{"compound": "InP (space group F-43m) doped with 3.1×10²⁰ cm⁻³ Mg occupying 1.56% of the In sublattice", "system": "periodic dopant array, charge state q = 0, cell fixed to the undoped r2SCAN+rVV10 lattice, no SOC", "method": "TASK on r2SCAN geometries", "remark": "not checked against measurements", "Fermi level below the valence band edge (undoped host with as many holes in rigid bands) [eV]": 0.116, "density of states at the Fermi level (undoped host with as many holes in rigid bands) [per eV per cm³]": 4e+21}
{"compound": "GaAs (space group F-43m) doped with 6.9×10²⁰ cm⁻³ C occupying 3.12% of the As sublattice", "system": "periodic charge-neutral doping, pristine r2SCAN lattice constants, SOC not included", "method": "r²SCAN", "remark": "not checked against measurements", "Fermi level below the valence band edge (undoped host with as many holes in rigid bands) [eV]": 0.225, "density of states at the Fermi level (undoped host with as many holes in rigid bands) [per eV per cm³]": 4.7e+21}
{"compound": "1.5×10²¹ cm⁻³ Al-doped Si3Ge (P-4m2 host, Ge-site dopant fraction 12.5%)", "system": "neutral dopants arranged periodically in an ordered alloy, fixed undoped r2SCAN cell, without spin-orbit interaction", "method": "LAK on r2SCAN geometries", "remark": "not checked against measurements", "Fermi level below the valence band edge (undoped host with as many holes in jellium) [eV]": 0.420}
{"compound": "InAs (F-43m) with Cd on 3.12% of the In sites (5.6×10²⁰ cm⁻³)", "system": "periodic array of neutral dopants, at the undoped r2SCAN+rVV10 lattice, no spin-orbit coupling", "method": "r²SCAN", "remark": "not checked against measurements", "Fermi level below the valence band edge (undoped host with as many holes in rigid bands) [eV]": 0.182, "density of states at the Fermi level (undoped host with as many holes in rigid bands) [per eV per cm³]": 4.7e+21}
{"compound": "F-43m phase of SiGe with B-for-Si substitution at 6.25% of the Si positions (doping level 1.5×10²¹ cm⁻³)", "system": "neutral dopants arranged periodically in an ordered alloy, fixed undoped r2SCAN cell, without spin-orbit interaction", "method": "LAK on r2SCAN geometries", "remark": "not checked against measurements", "Fermi level below the valence band edge (undoped host with as many holes in rigid bands) [eV]": 0.442, "density of states at the Fermi level (undoped host with as many holes in rigid bands) [per eV per cm³]": 5.6e+21}
{"compound": "2H-MoSe2 (P63/mmc) with P on 1.56% of the Se sites (5.0×10²⁰ cm⁻³)", "system": "bulk layered crystal, periodic array of neutral dopants, at the undoped r2SCAN+rVV10 lattice, no spin-orbit coupling", "method": "LAK on r2SCAN+rVV10 geometries", "remark": "not checked against measurements", "Fermi level below the valence band edge (undoped host with as many holes in rigid bands) [eV]": 0.244, "density of states at the Fermi level (undoped host with as many holes in rigid bands) [per eV per cm³]": 3.2e+21}
{"compound": "InAs (space group F-43m) doped with 2.8×10²⁰ cm⁻³ Ge occupying 1.56% of the As sublattice", "system": "periodic dopant array, charge state q = 0, cell fixed to the undoped r2SCAN+rVV10 lattice, no SOC", "method": "TASK on r2SCAN geometries", "remark": "not checked against measurements", "Fermi level below the valence band edge (undoped host with as many holes in rigid bands) [eV]": 0.119, "density of states at the Fermi level (undoped host with as many holes in rigid bands) [per eV per cm³]": 3.6e+21}
{"compound": "InP (space group F-43m) doped with 6.1×10²⁰ cm⁻³ C occupying 3.12% of the P sublattice", "system": "periodic dopant array, charge state q = 0, cell fixed to the undoped r2SCAN+rVV10 lattice, no SOC", "method": "HSE06 on r2SCAN geometries", "remark": "not checked against measurements", "Fermi level below the valence band edge (undoped host with as many holes in rigid bands) [eV]": 0.182, "density of states at the Fermi level (undoped host with as many holes in rigid bands) [per eV per cm³]": 5.1e+21}
{"compound": "Ga-doped 4H-SiC (P6₃mc, 1.0×10²¹ cm⁻³, 2.08% of Si sites substituted)", "system": "charge-neutral periodic doping, hexagonal site bonded to 4 carbon atoms, cell fixed to the undoped r2SCAN lattice, dopant site symmetry 3m, no spin-orbit interaction", "method": "TASK on r2SCAN geometries", "remark": "not checked against measurements; another form is close in energy, and other methods may prefer it", "Fermi level below the valence band edge (undoped host with as many holes in jellium) [eV]": 0.167}
{"compound": "F-43m phase of InP with Mg-for-In substitution at 6.25% of the In positions (doping level 1.2×10²¹ cm⁻³)", "system": "periodic dopant array, charge state q = 0, cell fixed to the undoped r2SCAN+rVV10 lattice, no SOC", "method": "r²SCAN", "remark": "not checked against measurements", "Fermi level below the valence band edge [eV]": 0.252, "Fermi level below the conduction band edge [eV]": 1.444}
{"compound": "Fd-3m Ge_(1−x)Ga_x with x = 1.56% (6.8×10²⁰ substitutional Ga atoms per cm³)", "system": "periodic charge-neutral doping, pristine r2SCAN lattice constants, SOC not included, using the L-valley conduction band edge", "method": "r²SCAN", "remark": "not checked against measurements", "Fermi level below the valence band edge (undoped host with as many holes in jellium) [eV]": 0.327}
{"compound": "InP (space group F-43m) doped with 6.1×10²⁰ cm⁻³ Cd occupying 3.12% of the In sublattice", "system": "periodic dopant array, charge state q = 0, cell fixed to the undoped r2SCAN+rVV10 lattice, no SOC", "method": "r²SCAN", "remark": "not checked against measurements", "Fermi level below the valence band edge (undoped host with as many holes in rigid bands) [eV]": 0.175, "density of states at the Fermi level (undoped host with as many holes in rigid bands) [per eV per cm³]": 5.3e+21}
{"compound": "SiGe (space group F-43m) doped with 3.7×10²⁰ cm⁻³ Ga occupying 1.56% of the Ge sublattice", "system": "neutral dopants arranged periodically in an ordered alloy, fixed undoped r2SCAN cell, without spin-orbit interaction", "method": "r²SCAN", "remark": "not checked against measurements", "Fermi level below the valence band edge (undoped host with as many holes in jellium) [eV]": 0.190}
{"compound": "2H-WSe2 (P63/mmc) with Ta on 12.5% of the W sites (2.0×10²¹ cm⁻³)", "system": "bulk layered crystal, periodic array of neutral dopants, at the undoped r2SCAN+rVV10 lattice, no spin-orbit coupling", "method": "TASK on r2SCAN+rVV10 geometries", "remark": "not checked against measurements", "Fermi level below the valence band edge (undoped host with as many holes in rigid bands) [eV]": 0.460, "density of states at the Fermi level (undoped host with as many holes in rigid bands) [per eV per cm³]": 1.1e+22}
{"compound": "Si3Ge (P-4m2) with Al on 3.12% of the Ge sites (3.8×10²⁰ cm⁻³)", "system": "ordered alloy, periodic array of neutral dopants, at the undoped r2SCAN lattice, no spin-orbit coupling", "method": "LAK on r2SCAN geometries", "remark": "not checked against measurements", "Fermi level below the valence band edge (undoped host with as many holes in rigid bands) [eV]": 0.182, "density of states at the Fermi level (undoped host with as many holes in rigid bands) [per eV per cm³]": 3.4e+21}
{"compound": "2H-WS2 (P63/mmc) with N on 1.56% of the S sites (5.7×10²⁰ cm⁻³)", "system": "bulk layered crystal, periodic array of neutral dopants, at the undoped r2SCAN+rVV10 lattice, no spin-orbit coupling", "method": "r2SCAN on r2SCAN+rVV10 geometries", "remark": "not checked against measurements", "Fermi level below the valence band edge [eV]": 0.261, "Fermi level below the conduction band edge [eV]": 1.322}
{"compound": "Si3Ge (P-4m2) with Ga on 4.17% of the Si sites (1.5×10²¹ cm⁻³)", "system": "ordered alloy, periodic array of neutral dopants, site beside 2 Si and 2 Ge, at the undoped r2SCAN lattice, site symmetry mm2, no spin-orbit coupling", "method": "HSE06 on r2SCAN geometries", "remark": "not checked against measurements; another form is close in energy, and other methods may prefer it", "Fermi level below the valence band edge [eV]": 0.398, "Fermi level below the conduction band edge [eV]": 1.183}
{"compound": "SiGe (F-43m) with B on 1.56% of the Si sites (3.7×10²⁰ cm⁻³)", "system": "ordered alloy, periodic array of neutral dopants, at the undoped r2SCAN lattice, no spin-orbit coupling", "method": "r²SCAN", "remark": "not checked against measurements", "Fermi level below the valence band edge [eV]": 0.190, "Fermi level below the conduction band edge [eV]": 0.953}
{"compound": "heavily Ga-doped Si3Ge (P-4m2) with 6.25% substitution on the Ge sublattice (7.5×10²⁰ cm⁻³)", "system": "neutral dopants arranged periodically in an ordered alloy, fixed undoped r2SCAN cell, without spin-orbit interaction", "method": "HSE06 on r2SCAN geometries", "remark": "not checked against measurements", "Fermi level below the valence band edge (undoped host with as many holes in rigid bands) [eV]": 0.277, "density of states at the Fermi level (undoped host with as many holes in rigid bands) [per eV per cm³]": 4.4e+21}
{"compound": "2H-MoS2 (space group P63/mmc) with Nb replacing 2% of the Mo atoms (3.7×10²⁰ cm⁻³)", "system": "layered bulk, neutral dopants in a periodic supercell, undoped r2SCAN+rVV10 lattice parameters, without SOC", "method": "r2SCAN on r2SCAN+rVV10 geometries", "remark": "not checked against measurements", "Fermi level below the valence band edge [eV]": 0.224, "Fermi level below the conduction band edge [eV]": 1.230}
{"compound": "InP (F-43m) with Mg on 3.12% of the In sites (6.1×10²⁰ cm⁻³)", "system": "periodic array of neutral dopants, at the undoped r2SCAN+rVV10 lattice, no spin-orbit coupling", "method": "LAK on r2SCAN geometries", "remark": "not checked against measurements", "Fermi level below the valence band edge (undoped host with as many holes in rigid bands) [eV]": 0.166, "density of states at the Fermi level (undoped host with as many holes in rigid bands) [per eV per cm³]": 5.7e+21}
{"compound": "InAs (F-43m) with Si on 1.56% of the As sites (2.8×10²⁰ cm⁻³)", "system": "periodic array of neutral dopants, at the undoped r2SCAN+rVV10 lattice, no spin-orbit coupling", "method": "TASK on r2SCAN geometries", "remark": "not checked against measurements", "Fermi level below the valence band edge (undoped host with as many holes in rigid bands) [eV]": 0.119, "density of states at the Fermi level (undoped host with as many holes in rigid bands) [per eV per cm³]": 3.6e+21}
{"compound": "2H-MoSe2 (space group P63/mmc) with Ta replacing 3.12% of the Mo atoms (5.0×10²⁰ cm⁻³)", "system": "layered bulk, neutral dopants in a periodic supercell, undoped r2SCAN+rVV10 lattice parameters, without SOC", "method": "LAK on r2SCAN+rVV10 geometries", "remark": "not checked against measurements; the sampled k-points may miss some valleys", "Fermi level below the valence band edge (undoped host with as many holes in jellium) [eV]": 0.243}
{"compound": "hexagonal GaN (P63mc) in which Zn substitutes for 2.08% of the Ga (dopant concentration 9.2×10²⁰ cm⁻³)", "system": "periodic charge-neutral doping, pristine r2SCAN lattice constants, SOC not included", "method": "TASK on r2SCAN geometries", "remark": "not checked against measurements", "Fermi level below the valence band edge (undoped host with as many holes in rigid bands) [eV]": 0.136, "density of states at the Fermi level (undoped host with as many holes in rigid bands) [per eV per cm³]": 1.1e+22}
{"compound": "GaAs (space group F-43m) doped with 3.4×10²⁰ cm⁻³ Mg occupying 1.56% of the Ga sublattice", "system": "periodic charge-neutral doping, pristine r2SCAN lattice constants, SOC not included", "method": "r²SCAN", "remark": "not checked against measurements", "Fermi level below the valence band edge (undoped host with as many holes in jellium) [eV]": 0.143}
{"compound": "Fd-3m Si_(1−x)B_x with x = 0.781% (3.9×10²⁰ substitutional B atoms per cm³)", "system": "periodic charge-neutral doping, pristine r2SCAN lattice constants, SOC not included", "method": "r²SCAN", "remark": "not checked against measurements", "Fermi level below the valence band edge (undoped host with as many holes in rigid bands) [eV]": 0.164, "density of states at the Fermi level (undoped host with as many holes in rigid bands) [per eV per cm³]": 3.6e+21}
{"compound": "F-43m phase of SiGe with Ga-for-Si substitution at 6.25% of the Si positions (doping level 1.5×10²¹ cm⁻³)", "system": "neutral dopants arranged periodically in an ordered alloy, fixed undoped r2SCAN cell, without spin-orbit interaction", "method": "HSE06 on r2SCAN geometries", "remark": "not checked against measurements", "Fermi level below the valence band edge [eV]": 0.422, "Fermi level below the conduction band edge [eV]": 1.403}
{"compound": "Fd-3m Si_(1−x)Al_x with x = 0.463% (2.3×10²⁰ substitutional Al atoms per cm³)", "system": "periodic charge-neutral doping, pristine r2SCAN lattice constants, SOC not included", "method": "LAK on r2SCAN geometries", "remark": "not checked against measurements", "Fermi level below the valence band edge [eV]": 0.107, "Fermi level below the conduction band edge [eV]": 1.205}
{"compound": "GaN (P63mc) with Be on 2.78% of the Ga sites (1.2×10²¹ cm⁻³)", "system": "periodic array of neutral dopants, at the undoped r2SCAN lattice, no spin-orbit coupling", "method": "HSE06 on r2SCAN geometries", "remark": "not checked against measurements", "Fermi level below the valence band edge [eV]": 0.172, "Fermi level below the conduction band edge [eV]": 3.303}
{"compound": "heavily B-doped Si3Ge (P-4m2) with 0.694% substitution on the Si sublattice (2.5×10²⁰ cm⁻³)", "system": "ordered alloy, periodic array of neutral dopants, site beside 4 Si, at the undoped r2SCAN lattice, site symmetry -42m, no spin-orbit coupling", "method": "TASK on r2SCAN geometries", "remark": "not checked against measurements; another form is close in energy, and other methods may prefer it", "Fermi level below the valence band edge (undoped host with as many holes in jellium) [eV]": 0.164}
{"compound": "InP (space group F-43m) doped with 6.1×10²⁰ cm⁻³ Be occupying 3.12% of the In sublattice", "system": "periodic dopant array, charge state q = 0, cell fixed to the undoped r2SCAN+rVV10 lattice, no SOC", "method": "r²SCAN", "remark": "not checked against measurements", "Fermi level below the valence band edge (undoped host with as many holes in rigid bands) [eV]": 0.175, "density of states at the Fermi level (undoped host with as many holes in rigid bands) [per eV per cm³]": 5.3e+21}
{"compound": "B-doped 4H-SiC (P6₃mc, 1.0×10²¹ cm⁻³, 2.08% of Si sites substituted)", "system": "charge-neutral periodic doping, hexagonal site bonded to 4 carbon atoms, cell fixed to the undoped r2SCAN lattice, dopant site symmetry 3m, no spin-orbit interaction", "method": "TASK on r2SCAN geometries", "remark": "not checked against measurements; another form is close in energy, and other methods may prefer it", "Fermi level below the valence band edge (undoped host with as many holes in rigid bands) [eV]": 0.168, "density of states at the Fermi level (undoped host with as many holes in rigid bands) [per eV per cm³]": 9e+21}